r2SCAN gives N on Si's site with added H near the interface of SiO2 on Si(001) (model 3) (0.8 Å into the amorphous SiO2 from interface 1) (remark: one site in one model; includes a wider rearrangement of the stack; its rebonding leaves an atom further out short of a bond; not checked against measurements) a passivation reaction energy ΔEr (products minus reactants, H2 molecules as the atom reservoir, EF at mid-gap of Si) of -0.81 eV.

r2SCAN predicts that a V_O–H complex near the a-Al2O3/β-Ga2O3(-201) interface (0.7 Å into the a-Al2O3 from interface 2) (remark: one site in one model; a lower structure may be missing; the passivant doesn't stay bonded at the defect; its depth differs with its charge; not checked against measurements) has a passivation reaction energy (negative if exothermic) exchanging atoms with H2 molecules (Fermi level at mid-gap of β-Ga2O3) of -1.70 eV.

HISS predicts that the V_N + 2H defect close to the interface of Si3N4 on the polar faces of Al0.25Ga0.75N (1.2 Å deep in a-Si3N4 beyond interface no. 1 (metal-polar Al0.25Ga0.75N(0001))) (remark: one site in one model; not checked against measurements) has an E_pass (vs. H2 molecules, EF at Al0.25Ga0.75N midgap, exothermic if negative) of -1.16 eV.

HISS gives a Si dangling bond (backed by two C and one O) with added H near the interface of SiO2 on 3C-SiC(001) (0.8 Å into the 3C-SiC from interface 2) (remark: one site in one model; a lower structure may be missing; the same calculation in HSE06 missed its lab check) a passivation reaction energy (negative if exothermic) exchanging atoms with H2 molecules (Fermi level at mid-gap of 3C-SiC) of -0.50 eV.

r²SCAN+rVV10 predicts that an O dangling bond (back-bonded to two Al atoms) with added H near the amorphous Al2O3/monolayer WSe2 interface (1.3 Å into the a-Al2O3 from interface 1) (remark: one site in one model; a lower structure may be missing; not checked against measurements) has a passivation energy relative to molecular H2, EF at mid-gap of single-layer WSe2, negative when exothermic of -0.82 eV.

HISS predicts that a Si vacancy with added 2 H near the interface of pseudomorphic Si0.75Ge0.25 on Si(001) (depth in Si = 3.4 Å, relative to interface 1) (remark: one site in one model; a nearby site is lower; a lower state of another sort isn't counted; not checked against measurements) has an E_pass (vs. H2 molecules, EF at Si0.75Ge0.25 midgap, exothermic if negative) of -2.03 eV.

HSE06 gives a near-interface B–H complex (B on the Si site) in HfO2/Si(001) (3.1 Å into the silicon from its upper (001) interface with HfO2 (interface 1)) (remark: one site in one model; the passivant doesn't stay bonded at the defect; its depth differs with its charge; not checked against measurements) a passivation reaction energy ΔEr (products minus reactants, H2 molecules as the atom reservoir, EF at mid-gap of Si) of 0.10 eV.

HISS gives B on Si's site with added H near the interface of SiO2 on Si0.75Ge0.25(001) strained to Si (d_int = 3.5 Å (in Si0.75Ge0.25, from interface #1)) (remark: one site in one model; not checked against measurements) an E_pass (vs. H2 molecules, EF at Si0.75Ge0.25 midgap, exothermic if negative) of 0.44 eV.

HSE06+D3(BJ) predicts that a V_S–2H complex near the a-SiO2/monolayer MoS2 interface (1L-MoS2 side of interface 1, defect-interface separation 1.5 Å) (remark: one site in one model; not checked against measurements) has a passivation energy relative to molecular H2, EF at mid-gap of single-layer MoS2, negative when exothermic of -0.55 eV.